Relaxed structures from a DFT study of Fe on Sn's site in Zn2SnO4 (P4122)

They can include metastable forms and reference structures, such as a clean host or a free molecule. Learned potentials proposed many of the starting structures, and made any amorphous part.

A periodic cell (FeO64Sn15Zn32, charge +2), relaxed in DD-RSH-CAM with forces of up to 0.12 eV/Å left:
112
Lattice="6.133 6.133 -8.6148 6.133 -6.133 -8.6148 -6.133 6.133 -8.6148" pbc="T T T"
Zn 4.755 6.13 -23.715
O 4.54 3.203 -21.637
O 4.562 6.042 -21.618
Zn 6.139 4.741 -21.536
O 7.736 3.191 -21.43
Zn 4.589 7.658 -20.484
O 2.937 4.569 -19.503
Sn 7.598 3.066 -19.392
O 6.237 4.549 -19.441
O 6.212 1.58 -19.258
O 9.079 1.595 -19.274
O 2.939 7.737 -19.283
O 2.962 1.654 -19.151
Zn 4.59 4.627 -18.371
O 7.68 0.121 -17.27
O 1.675 2.857 -17.296
O 7.744 2.955 -17.335
O 1.579 6.199 -17.283
O 1.611 9.041 -17.339
O 2.369 0.017 -17.229
O 3.773 0.014 -17.242
O 10.737 0.125 -17.198
Sn 9.208 1.445 -17.233
Zn 6.237 1.574 -17.196
Fe 3.075 1.719 -17.237
O 4.459 2.854 -17.179
O 4.563 6.2 -17.185
Sn 3.071 7.544 -17.234
Zn 1.553 4.614 -16.106
Zn 1.586 10.427 -15.965
O 3.184 1.65 -15.315
O 5.977 1.547 -15.205
O -0.069 1.583 -15.204
O 9.332 1.595 -15.194
O 3.206 7.736 -15.185
O 5.982 -1.522 -15.085
Sn -1.457 3.066 -15.074
Sn 4.648 3.075 -15.074
O 6.031 4.527 -15.061
Zn -1.389 6.144 -15.075
Zn 4.752 6.132 -15.073
O -0.074 7.722 -15.125
Sn -1.459 9.19 -15.073
O 9.338 -1.589 -14.992
Zn 4.617 0.04 -15.005
O -0.093 4.549 -15.027
O 3.207 4.562 -14.966
O -0.079 10.678 -15.037
O 3.217 -1.611 -14.931
Zn 7.665 1.539 -14.021
Zn 1.563 1.551 -14.044
Zn 1.555 7.657 -13.986
O 4.574 -2.931 -13.011
O 4.548 -0.083 -12.961
O -1.594 3.193 -13.036
O 4.543 3.197 -13.032
O -1.584 6.044 -12.955
O 4.575 6.037 -12.96
Sn 3.078 -1.462 -12.886
Zn 6.135 -1.399 -12.934
Sn 9.202 -1.444 -12.948
O 1.595 -0.09 -12.898
O 7.702 -0.094 -12.896
Zn 0.005 4.743 -12.932
Sn 3.074 4.689 -12.905
Zn 6.142 4.734 -12.919
O 7.733 -2.935 -12.823
O 1.605 3.202 -12.83
O 7.702 3.203 -12.843
O 1.581 6.043 -12.849
Zn 4.58 1.555 -11.83
Zn -1.551 7.684 -11.808
O 2.933 -1.592 -10.861
O -3.208 4.522 -10.922
O 2.939 4.544 -10.861
Sn 7.63 -3.053 -10.781
O 6.244 -1.603 -10.795
Zn 1.402 0.011 -10.779
Zn 7.524 0 -10.781
Sn 1.471 3.056 -10.78
Sn 7.576 3.059 -10.785
O 0.091 4.544 -10.817
O 6.293 4.61 -10.769
Zn 1.393 6.129 -10.753
O 6.3 -4.584 -10.653
O 0.085 1.589 -10.729
O 2.934 1.587 -10.669
O 6.225 1.579 -10.721
Zn -1.575 4.287 -9.894
Zn 4.587 -1.512 -9.691
Zn 4.613 4.589 -9.688
Zn 6.05 -4.547 -8.654
O 1.585 0.102 -8.675
O 1.592 2.937 -8.728
O 4.558 0.102 -8.563
Zn 0.012 1.387 -8.623
Zn 6.132 1.387 -8.616
Sn 3.071 1.464 -8.62
O 4.535 -3.176 -8.519
O -1.6 2.907 -8.516
O 4.551 2.938 -8.51
Zn 1.556 -1.514 -7.548
Zn 1.531 4.588 -7.549
O 3.21 1.588 -6.571
O -0.082 1.58 -6.518
Sn -1.434 3.06 -6.456
O 3.209 -1.591 -6.378
Zn 1.564 1.555 -5.409
Sn 3.065 -1.46 -4.353
O 1.595 -0.082 -4.278
Zn -1.517 1.538 -3.218
Zn 1.521 0.038 -2.233

A periodic cell (FeO64Sn15Zn32, charge +2, net moment 4 μB), relaxed in DD-RSH-CAM with forces of up to 0.13 eV/Å left:
112
Lattice="6.133 6.133 -8.6148 6.133 -6.133 -8.6148 -6.133 6.133 -8.6148" pbc="T T T"
Zn 4.768 6.137 -23.722
O 4.531 3.199 -21.64
O 4.568 6.041 -21.622
Zn 6.138 4.743 -21.533
O 7.732 3.19 -21.432
Zn 4.596 7.651 -20.489
O 2.943 4.542 -19.5
O 6.241 4.561 -19.451
Sn 7.586 3.066 -19.392
O 6.194 1.587 -19.266
O 9.06 1.592 -19.277
O 2.951 7.745 -19.283
O 2.896 1.592 -19.203
Zn 4.616 4.626 -18.346
O 7.67 0.136 -17.264
O 1.54 2.949 -17.326
O 7.756 2.969 -17.334
O 1.573 6.202 -17.297
O 1.609 9.015 -17.34
O 10.74 0.137 -17.204
Sn 9.204 1.45 -17.234
Zn 6.246 1.623 -17.181
Fe 3.071 1.826 -17.234
O 4.57 6.202 -17.171
Sn 3.072 7.525 -17.234
O 4.604 2.949 -17.143
Zn 1.527 4.626 -16.123
Zn 1.577 10.327 -15.919
O 3.248 1.592 -15.266
O -0.05 1.586 -15.203
O 6.017 1.567 -15.166
O 9.349 1.592 -15.192
O 3.193 7.746 -15.186
O 5.979 -1.509 -15.078
Sn -1.442 3.066 -15.077
Sn 4.678 3.094 -15.062
Zn -1.391 6.149 -15.08
Zn 4.753 6.14 -15.069
O -0.073 7.732 -15.13
Sn -1.466 9.192 -15.075
O 9.338 -1.585 -14.989
O 3.2 4.543 -14.97
O -0.098 4.561 -15.018
O 6.051 4.552 -15.033
O -0.082 10.672 -15.03
O 3.218 -1.609 -14.915
Zn 4.695 0.076 -14.892
Zn 1.583 1.544 -14.029
Zn 7.696 1.539 -14.007
Zn 1.548 7.65 -13.98
O 4.569 -2.933 -13.011
O -1.588 3.19 -13.037
O 4.554 3.207 -13.019
O -1.588 6.041 -12.966
O 4.567 6.04 -12.969
Sn 3.078 -1.467 -12.876
Zn 6.14 -1.41 -12.92
Sn 9.207 -1.441 -12.942
O 1.599 -0.092 -12.888
O 4.556 -0.088 -12.911
O 7.709 -0.094 -12.885
Zn 0.006 4.743 -12.935
Sn 3.07 4.692 -12.913
Zn 6.136 4.723 -12.934
O 7.722 -2.925 -12.833
O 1.613 3.199 -12.83
O 7.707 3.2 -12.843
O 1.576 6.041 -12.847
Zn 4.584 1.57 -11.812
Zn -1.572 7.677 -11.826
Zn 4.581 7.673 -11.847
O 2.928 -1.597 -10.856
O -3.207 4.524 -10.939
O 2.939 4.549 -10.866
Sn 7.598 -3.041 -10.79
O 6.227 -1.581 -10.821
Zn 1.401 0.015 -10.774
Zn 7.523 0.008 -10.784
Sn 1.475 3.062 -10.781
Sn 7.583 3.07 -10.785
O 0.091 4.54 -10.825
O 6.298 4.624 -10.776
O 6.259 -4.566 -10.688
O 0.085 1.599 -10.724
O 2.935 1.594 -10.664
O 6.231 1.595 -10.723
Zn 1.375 6.137 -10.747
Zn -1.567 4.196 -9.934
Zn 4.582 -1.504 -9.697
Zn 4.612 4.603 -9.692
Zn 6.03 -4.509 -8.674
O 1.587 0.112 -8.673
O 1.594 2.947 -8.728
O -2.413 5.907 -8.692
O 4.558 0.11 -8.566
Zn 0.012 1.392 -8.616
Zn 6.131 1.392 -8.623
Sn 3.074 1.472 -8.617
O 4.52 -3.164 -8.521
O -1.597 2.882 -8.514
O 4.551 2.95 -8.514
O -3.699 5.909 -8.549
Zn 1.562 -1.503 -7.543
Zn 1.532 4.601 -7.548
O 3.208 1.593 -6.571
O -0.087 1.595 -6.516
Sn -1.439 3.07 -6.454
O 3.216 -1.597 -6.383
Zn 1.559 1.57 -5.426
Sn 3.065 -1.467 -4.363
O 1.588 -0.088 -4.328
Zn 1.449 0.077 -2.347

A periodic cell (FeO64Sn15Zn32, charge +1, net moment 3 μB), relaxed in DD-RSH-CAM with forces of up to 0.16 eV/Å left:
112
Lattice="6.133 6.133 -8.6148 6.133 -6.133 -8.6148 -6.133 6.133 -8.6148" pbc="T T T"
Zn 4.744 6.127 -23.699
O 4.519 3.185 -21.629
O 4.551 6.036 -21.594
Zn 6.127 4.738 -21.523
O 7.729 3.187 -21.432
Zn 4.589 7.663 -20.469
O 2.938 4.533 -19.484
Sn 7.577 3.053 -19.388
O 6.23 4.545 -19.435
O 6.197 1.567 -19.297
O 9.061 1.585 -19.283
O 2.933 7.754 -19.28
O 2.881 1.537 -19.233
Zn 4.595 4.583 -18.308
O 7.694 0.112 -17.273
O 1.586 2.918 -17.321
O 7.735 2.938 -17.333
O 1.574 6.227 -17.287
O 1.605 9.071 -17.326
O 10.705 0.103 -17.185
Sn 9.206 1.445 -17.235
Zn 6.19 1.514 -17.186
Fe 3.068 1.611 -17.238
O 4.554 6.223 -17.183
Sn 3.065 7.57 -17.235
O 4.557 2.906 -17.146
O 1.634 0.107 -17.001
Zn 1.536 4.585 -16.161
Zn 1.548 10.557 -16.022
O 3.242 1.54 -15.236
O 9.338 1.588 -15.184
O 3.197 7.75 -15.188
O -0.069 1.567 -15.148
O 6.03 1.574 -15.136
Sn -1.44 3.054 -15.081
Sn 4.655 3.07 -15.103
O 6.026 4.546 -15.057
Zn -1.396 6.13 -15.087
Zn 4.744 6.143 -15.082
O -0.091 7.714 -15.128
Sn -1.469 9.185 -15.064
O 3.226 -1.564 -14.957
O 9.324 -1.598 -14.97
O 6.001 -1.523 -15.05
O -0.095 4.549 -15.029
O 3.191 4.536 -14.981
O -0.104 10.666 -14.998
Zn 4.718 0.07 -14.901
Zn 1.582 1.534 -14.02
Zn 7.688 1.54 -13.997
Zn 1.543 7.662 -13.997
O 4.549 -2.932 -13.029
O -1.596 3.188 -13.035
O 4.545 3.202 -13.041
Zn 6.124 4.702 -12.963
O -1.591 6.031 -12.972
O 4.561 6.037 -12.981
Sn 3.067 -1.468 -12.891
Sn 9.199 -1.453 -12.92
Zn 6.141 -1.424 -12.9
O 1.591 -0.103 -12.878
O 4.555 -0.101 -12.903
O 7.707 -0.095 -12.869
Zn 0.006 4.739 -12.94
Sn 3.065 4.684 -12.928
O 1.58 6.04 -12.866
O 7.717 -2.932 -12.807
O 1.611 3.19 -12.832
O 7.712 3.204 -12.825
Zn 4.579 7.672 -11.853
Zn 4.585 1.568 -11.823
Zn -1.583 7.665 -11.826
O 2.926 -1.607 -10.858
O 2.94 4.537 -10.877
O -3.226 4.572 -10.901
O 6.233 -1.582 -10.801
Zn 1.398 -0.004 -10.766
Zn 7.518 0.014 -10.773
Sn 1.466 3.055 -10.784
Sn 7.582 3.09 -10.765
O 0.099 4.536 -10.844
O 6.27 4.621 -10.796
Zn 1.384 6.127 -10.757
O 6.235 -4.564 -10.71
Sn 7.6 -3.06 -10.744
O 0.091 1.581 -10.724
O 2.935 1.588 -10.665
O 6.225 1.61 -10.713
Zn -1.556 4.427 -9.822
Zn 4.586 -1.537 -9.688
Zn 4.598 4.596 -9.691
O -1.675 6.2 -8.785
O 1.582 0.101 -8.668
O 1.591 2.941 -8.729
Zn 6.105 -4.658 -8.642
O 4.551 0.099 -8.57
Zn 0.003 1.397 -8.625
Zn 6.127 1.4 -8.613
Sn 3.067 1.462 -8.618
O 4.543 -3.203 -8.518
O -1.605 2.931 -8.524
O 4.543 2.94 -8.507
Zn 1.547 -1.531 -7.546
Zn 1.535 4.598 -7.545
O 3.197 1.587 -6.572
O -0.095 1.604 -6.526
Sn -1.45 3.084 -6.471
O 3.21 -1.607 -6.381
Zn 1.547 1.575 -5.42
O 1.577 -0.105 -4.355
Sn 3.068 -1.471 -4.348
Zn 1.417 0.08 -2.377

A periodic cell (FeO64Sn15Zn32, charge -1, net moment 5 μB), relaxed in DD-RSH-CAM:
112
Lattice="6.133 6.133 -8.6148 6.133 -6.133 -8.6148 -6.133 6.133 -8.6148" pbc="T T T"
Zn 4.736 6.135 -23.697
O 4.539 3.2 -21.642
O 4.551 6.042 -21.59
Zn 6.134 4.741 -21.541
O 7.73 3.201 -21.437
Zn 4.584 7.68 -20.464
O 2.938 4.551 -19.489
O 6.232 1.581 -19.355
Sn 7.588 3.068 -19.385
O 6.229 4.557 -19.439
O 2.93 1.587 -19.263
O 9.069 1.595 -19.284
O 2.931 7.724 -19.283
Zn 4.585 4.547 -18.287
O 1.605 0.099 -17.27
O 7.706 0.1 -17.286
Zn 6.064 1.407 -17.259
O 1.581 2.926 -17.322
O 7.733 2.944 -17.341
O 1.577 6.226 -17.278
O 1.591 9.062 -17.336
O 4.525 0.099 -17.195
O 10.69 0.102 -17.179
Zn 0.065 1.406 -17.208
Fe 3.065 1.414 -17.231
Sn 9.197 1.458 -17.234
O 4.555 6.225 -17.187
Zn 0.002 7.53 -17.231
Sn 3.066 7.584 -17.233
O 4.554 2.926 -17.142
Zn 1.547 4.548 -16.178
Zn 7.665 4.582 -16.154
O 3.201 1.588 -15.202
O 9.329 1.596 -15.183
O 3.201 7.724 -15.183
Zn 4.689 0.015 -15.125
O -0.101 1.581 -15.11
O 6.037 1.575 -15.127
Sn 4.652 3.048 -15.116
Sn -1.456 3.07 -15.077
Zn -1.4 6.134 -15.074
Zn 4.736 6.124 -15.082
O -0.094 7.713 -15.125
Sn -1.455 9.202 -15.076
O 3.198 -1.605 -14.97
O 9.33 -1.591 -14.974
O 6.029 4.546 -15.032
O -0.097 4.558 -15.027
O 3.195 4.551 -14.976
O -0.092 10.686 -15.03
Zn 1.583 1.546 -14.043
Zn 7.661 1.544 -14.013
Zn 1.548 7.679 -14
O 4.541 -2.937 -13.028
O 4.555 -0.094 -12.972
O -1.598 3.201 -13.027
O 4.537 3.201 -13.04
O -1.583 6.044 -12.97
O 4.552 6.041 -12.973
Sn 9.197 -1.457 -12.921
Sn 3.07 -1.45 -12.926
Zn 6.134 -1.403 -12.921
O 1.582 -0.089 -12.881
O 7.713 -0.092 -12.877
Zn -0.002 4.74 -12.925
Sn 3.067 4.676 -12.93
Zn 6.131 4.731 -12.929
O 1.581 6.042 -12.875
O 7.728 -2.931 -12.809
O 1.592 3.2 -12.824
O 7.724 3.196 -12.822
Zn 4.585 1.552 -11.865
Zn -1.585 7.678 -11.808
O 2.936 -1.59 -10.877
O -3.199 4.529 -10.881
O 2.935 4.542 -10.876
O 6.236 -1.587 -10.818
Zn 1.399 0.001 -10.776
Zn 7.529 -0.009 -10.768
Sn 1.453 3.072 -10.776
Sn 7.583 3.066 -10.77
O 0.09 4.554 -10.82
O 6.231 4.557 -10.82
Zn 1.396 6.135 -10.767
O 6.228 -4.559 -10.721
Sn 7.613 -3.085 -10.733
O 0.094 1.581 -10.725
O 2.931 1.596 -10.665
O 6.222 1.577 -10.726
Zn 4.599 -1.553 -9.696
Zn -1.556 4.62 -9.676
Zn 4.597 4.603 -9.694
O 1.579 0.097 -8.666
O 1.593 2.938 -8.724
O 4.553 0.095 -8.57
Zn -0.004 1.398 -8.619
Sn 3.068 1.459 -8.616
O 4.532 -3.192 -8.507
O -1.592 2.93 -8.515
O 4.541 2.939 -8.513
Zn -4.579 4.619 -7.559
Zn 1.535 4.601 -7.541
O 3.2 1.594 -6.567
O -0.09 1.578 -6.509
Sn -1.451 3.067 -6.465
O 3.195 -1.59 -6.359
O -0.099 4.557 -6.416
Zn 1.546 1.552 -5.369
Sn 3.063 -1.451 -4.311
O 1.577 -0.095 -4.264
Zn -1.528 1.544 -3.223
Zn 1.445 0.015 -2.11

A periodic cell (FeO64Sn15Zn32, charge -4), relaxed in DD-RSH-CAM with forces of up to 0.16 eV/Å left:
112
Lattice="6.133 6.133 -8.6148 6.133 -6.133 -8.6148 -6.133 6.133 -8.6148" pbc="T T T"
Zn 4.736 6.139 -23.701
O 4.539 3.209 -21.642
O 4.548 6.048 -21.595
Zn 6.13 4.746 -21.542
O 7.724 3.207 -21.434
Zn 4.575 7.686 -20.467
O 2.938 4.565 -19.486
O 6.224 1.582 -19.368
Sn 7.577 3.072 -19.382
O 6.221 4.566 -19.443
O 2.916 1.578 -19.29
O 9.066 1.599 -19.286
O 2.924 7.721 -19.287
Zn 4.577 4.542 -18.281
O 1.591 0.091 -17.284
O 7.701 0.107 -17.295
Zn 6.007 1.396 -17.28
O 1.557 2.944 -17.319
O 7.733 2.948 -17.343
O 1.57 6.226 -17.28
O 1.583 9.061 -17.336
O 4.532 0.092 -17.183
O 10.689 0.106 -17.17
Zn 0.117 1.396 -17.185
Fe 3.06 1.498 -17.232
Sn 9.195 1.46 -17.232
O 4.553 6.227 -17.185
Sn 3.06 7.585 -17.234
O 4.564 2.943 -17.148
Zn 1.546 4.542 -16.184
Zn 7.651 4.577 -16.15
Zn 4.632 0.024 -15.178
O 3.208 1.578 -15.175
O 9.323 1.599 -15.178
O 3.2 7.721 -15.179
O -0.102 1.582 -15.098
O 6.035 1.577 -15.135
Sn 4.633 3.036 -15.133
Sn -1.455 3.072 -15.084
Zn -1.402 6.14 -15.073
Zn 4.73 6.119 -15.083
O -0.091 7.714 -15.128
Sn -1.449 9.209 -15.076
O 9.324 -1.587 -14.977
O 6.02 4.544 -15.024
O -0.098 4.566 -15.022
O 3.186 4.564 -14.978
O -0.089 10.694 -15.024
Zn 1.6 1.55 -14.058
Zn 7.643 1.55 -14.021
Zn 1.549 7.687 -13.999
O 4.537 -2.935 -13.023
O 4.553 -0.092 -12.97
O -1.601 3.207 -13.031
O 4.534 3.213 -13.041
O -1.585 6.05 -12.975
O 4.548 6.052 -12.974
Sn 3.069 -1.442 -12.927
Zn 6.129 -1.391 -12.926
Sn 9.19 -1.449 -12.918
O 1.576 -0.083 -12.876
O 7.708 -0.08 -12.876
Zn -0.006 4.746 -12.923
Sn 3.066 4.684 -12.932
Zn 6.127 4.741 -12.924
O 1.576 6.049 -12.871
O 7.723 -2.921 -12.812
O 1.584 3.209 -12.823
O 7.718 3.199 -12.827
Zn 4.581 1.559 -11.878
Zn -1.61 7.683 -11.793
O 2.932 -1.585 -10.874
O -3.194 4.518 -10.883
O 2.931 4.546 -10.873
O 6.236 -1.589 -10.826
Zn 1.392 0.007 -10.778
Zn 7.526 -0.014 -10.767
Sn 1.44 3.074 -10.773
Sn 7.573 3.069 -10.773
O 0.079 4.56 -10.826
O 6.223 4.561 -10.828
Zn 1.387 6.139 -10.765
O 6.222 -4.556 -10.716
Sn 7.623 -3.095 -10.72
O 0.081 1.581 -10.723
O 2.926 1.597 -10.673
O 6.212 1.575 -10.726
Zn -4.643 6.157 -10.674
Zn 4.605 -1.556 -9.701
Zn 4.6 4.614 -9.693
Zn -1.571 4.654 -9.658
O 1.571 0.093 -8.668
O 1.584 2.941 -8.719
O 4.552 0.094 -8.568
Zn -0.009 1.401 -8.618
Zn 6.133 1.401 -8.618
Sn 3.06 1.457 -8.62
O 4.523 -3.184 -8.508
O -1.594 2.928 -8.513
O 4.538 2.94 -8.516
Zn -4.572 4.654 -7.577
Zn 1.523 4.615 -7.542
O 3.198 1.597 -6.565
O -0.09 1.576 -6.51
Sn -1.449 3.072 -6.46
O 3.19 -1.585 -6.362
O -2.949 4.518 -6.353
O -0.1 4.562 -6.407
Zn 1.542 1.559 -5.359
Sn 3.054 -1.442 -4.309
O 1.57 -0.092 -4.267
Zn -1.52 1.55 -3.214

A periodic cell (FeO64Sn15Zn32, charge +2, net moment 2 μB), relaxed in DD-RSH-CAM with forces of up to 0.16 eV/Å left:
112
Lattice="6.133 6.133 -8.6148 6.133 -6.133 -8.6148 -6.133 6.133 -8.6148" pbc="T T T"
Zn 4.73 6.133 -23.7
O 6.019 4.544 -23.609
O 4.509 3.18 -21.632
O 4.541 6.036 -21.584
Zn 6.122 4.743 -21.538
O 7.735 3.183 -21.447
Zn 4.584 7.665 -20.471
O 2.925 4.516 -19.506
O 6.233 4.533 -19.458
Sn 7.588 3.045 -19.403
O 6.19 1.572 -19.302
O 9.054 1.582 -19.28
O 2.928 7.761 -19.262
O 2.881 1.539 -19.231
Zn 4.587 4.372 -18.456
O 7.68 0.12 -17.277
O 1.587 2.927 -17.326
O 7.729 2.95 -17.343
O 4.488 6.102 -17.298
O 1.591 6.242 -17.277
O 1.584 9.107 -17.324
O 10.692 0.105 -17.186
Zn 6.193 1.521 -17.19
Sn 9.195 1.452 -17.233
Fe 3.047 1.599 -17.236
O 4.552 2.882 -17.156
Sn 3.005 7.637 -17.228
O 1.617 0.107 -17.025
Zn 1.527 4.58 -16.158
Zn 1.526 10.596 -16.018
O -0.075 1.568 -15.155
O 3.232 1.558 -15.241
O 9.335 1.589 -15.187
O 3.239 7.699 -15.203
O 5.997 -1.521 -15.06
O 6.029 1.593 -15.142
Sn -1.446 3.056 -15.078
Sn 4.652 3.085 -15.107
O 6.007 4.579 -15.067
Zn -1.402 6.124 -15.085
O -0.09 7.712 -15.135
Sn -1.469 9.186 -15.068
O 3.214 -1.581 -14.966
O 9.322 -1.596 -14.98
O -0.095 4.548 -15.031
O 3.214 4.581 -14.997
Zn 4.722 0.083 -14.921
Zn 4.779 6.183 -14.925
Zn 1.572 1.53 -14.03
Zn 7.687 1.54 -14.005
Zn 1.526 7.656 -13.99
O 4.542 -2.935 -13.026
O -1.604 3.187 -13.03
O 4.541 3.207 -13.048
O -1.595 6.029 -12.976
Sn 3.06 -1.458 -12.894
Sn 9.184 -1.457 -12.94
Zn 6.134 -1.415 -12.9
O 1.58 -0.095 -12.877
O 4.551 -0.097 -12.92
O 7.699 -0.092 -12.871
Zn -0.004 4.734 -12.944
Sn 3.059 4.677 -12.923
Zn 6.123 4.681 -12.937
O 1.575 6.034 -12.871
O 4.558 6.036 -12.931
O 7.702 -2.936 -12.821
O 1.603 3.185 -12.841
O 7.7 3.201 -12.831
Zn 4.581 1.565 -11.832
Zn -1.588 7.65 -11.835
Zn 4.571 7.685 -11.822
O 2.92 -1.602 -10.862
O 2.93 4.534 -10.878
O -3.234 4.56 -10.903
Sn 7.586 -3.067 -10.759
O 6.229 -1.58 -10.804
Zn 1.385 -0.007 -10.753
Zn 7.514 0.009 -10.778
Sn 1.466 3.053 -10.796
Sn 7.563 3.095 -10.777
O 0.091 4.531 -10.845
O 6.258 4.623 -10.796
Zn 1.377 6.124 -10.756
O 6.226 -4.564 -10.703
O 0.069 1.577 -10.67
O 2.924 1.586 -10.672
O 6.224 1.603 -10.711
Zn -1.564 4.43 -9.832
Zn 4.578 -1.548 -9.694
Zn 4.588 4.601 -9.689
O 1.554 0.132 -8.656
O 1.613 2.966 -8.729
O -1.696 6.164 -8.75
Zn 6.088 -4.649 -8.643
O 4.547 0.086 -8.575
Zn 6.107 1.386 -8.617
Sn 3.083 1.459 -8.629
Zn 0.114 1.566 -8.566
O 4.536 -3.202 -8.517
O -1.581 2.878 -8.525
O 4.547 2.934 -8.512
Zn 1.543 -1.521 -7.55
Zn 1.542 4.625 -7.539
O 3.2 1.588 -6.579
O -0.098 1.603 -6.532
Sn -1.452 3.097 -6.454
O 3.201 -1.608 -6.384
Zn 1.569 1.569 -5.408
Sn 3.059 -1.47 -4.352
O 1.565 -0.107 -4.35
Zn 1.41 0.079 -2.365

A periodic cell (FeO64Sn15Zn32, charge +4, net moment 2 μB), relaxed in DD-RSH-CAM with forces of up to 0.15 eV/Å left:
112
Lattice="6.133 6.133 -8.6148 6.133 -6.133 -8.6148 -6.133 6.133 -8.6148" pbc="T T T"
Zn 4.749 6.136 -23.694
O 4.553 3.146 -21.625
Zn 6.137 4.722 -21.557
O 4.54 6.017 -21.582
Sn 3.129 4.603 -21.514
O 7.718 3.206 -21.436
Zn 4.554 7.65 -20.476
O 2.898 4.586 -19.491
Sn 7.566 3.053 -19.386
O 6.24 4.574 -19.434
O 6.226 1.534 -19.308
O 9.019 1.545 -19.296
O 2.893 7.7 -19.3
O 2.889 1.545 -19.237
Zn 4.605 4.606 -18.296
O 1.597 2.928 -17.314
O 7.734 2.918 -17.331
O 1.603 9.073 -17.336
O 7.699 0.107 -17.197
O 10.711 0.11 -17.181
Zn 6.163 1.512 -17.192
Sn 9.223 1.45 -17.239
Fe 3.078 1.614 -17.244
O 4.556 2.93 -17.155
O 1.574 6.23 -17.217
O 4.567 6.253 -17.19
Zn 0.005 7.555 -17.213
Sn 3.061 7.583 -17.24
O 1.627 0.127 -17.003
Zn 1.54 4.565 -16.135
Zn 1.56 10.592 -16.051
Zn 7.685 4.42 -16.04
O 3.257 1.53 -15.244
O -0.068 1.573 -15.151
O 6.03 1.582 -15.151
O 9.353 1.611 -15.196
O -0.099 7.727 -15.15
O 3.218 7.768 -15.201
Sn -1.422 3.061 -15.088
Sn 4.644 3.063 -15.113
Zn -1.387 6.133 -15.073
Zn 4.748 6.144 -15.091
Sn -1.458 9.204 -15.073
O 3.239 -1.57 -14.961
O 6.032 -1.527 -14.974
O 3.192 4.529 -14.956
O 6.022 4.532 -15.032
O -0.074 4.562 -14.977
O -0.093 10.672 -15.004
O 9.325 -1.607 -14.941
Zn 4.736 0.071 -14.865
Zn 1.59 1.544 -14.076
Zn 7.695 1.716 -14.124
Zn 1.552 7.853 -14.132
O 1.591 6.09 -13.063
O 4.522 -2.97 -13.023
O 7.746 -0.009 -13
O 4.56 3.146 -13.031
O -1.605 3.174 -13.026
Zn 6.139 4.711 -12.956
O -1.568 6.012 -12.966
O 4.545 6.02 -12.977
Sn 3.062 -1.471 -12.904
O 1.593 -0.092 -12.944
O 4.581 -0.144 -12.878
Zn -0.078 4.614 -12.893
Sn 3.135 4.604 -12.916
O 7.706 -2.892 -12.803
Zn 6.044 -1.585 -12.828
O 1.601 3.22 -12.83
O 7.71 3.221 -12.838
Zn 4.611 1.516 -11.816
Zn -1.565 7.626 -11.816
Zn 4.57 7.641 -11.834
Zn 1.355 0.038 -10.96
O 2.884 -1.573 -10.852
O -3.237 4.557 -10.903
O 2.896 4.581 -10.888
O 6.229 -1.588 -10.801
Sn 1.462 3.056 -10.786
Sn 7.57 3.074 -10.777
O 0.102 4.545 -10.845
O 6.264 4.611 -10.82
O 6.234 -4.564 -10.714
Sn 7.604 -3.074 -10.726
O 2.891 1.544 -10.656
O 0.09 1.576 -10.728
O 6.24 1.563 -10.709
Zn 7.484 -0.046 -10.592
Zn 1.354 6.077 -10.555
Zn -1.585 4.46 -9.825
Zn 4.56 -1.534 -9.683
Zn 4.628 4.639 -9.698
O -1.648 6.227 -8.809
Zn -0.085 1.521 -8.678
O 1.582 2.907 -8.732
Zn 6.118 -4.662 -8.641
O 4.536 0.113 -8.577
Sn 3.13 1.532 -8.63
O 4.546 -3.189 -8.526
O 1.589 0.04 -8.505
O -1.601 2.959 -8.539
O 4.561 2.983 -8.525
Zn 1.544 4.589 -7.49
O -0.073 1.602 -6.575
O 3.2 1.606 -6.594
Sn -1.439 3.09 -6.476
O 3.222 -1.617 -6.369
Zn 1.55 1.576 -5.432
O 1.582 -0.087 -4.362
Sn 3.066 -1.458 -4.338
Zn 1.41 0.081 -2.382
